## amorphous Al2O3 surface with OH at an areal density of 7.2 nm⁻², reacted AlMe3 (split into C2H6Al (on O) and CH3 (on Al)), adsorbed at an areal density of 0.90/nm²
r²SCAN on r²SCAN+rVV10 geometries results
remark: one small patch, and a learned potential made the glass; the surface is metastable, as it has a lower form; other products may be lower
vacuum level (VL) shift due to the adsorbate, referenced to the adsorbate-free surface: 0.25 eV

## bare m-HfO2(-111) surface, reacted B2H6 (rearranged), adsorbed at an areal density of 0.76/nm²
r²SCAN on r²SCAN+rVV10 geometries results
remark: other products may be lower
vacuum level (VL) shift due to the adsorbate, referenced to the adsorbate-free surface: 0.28 eV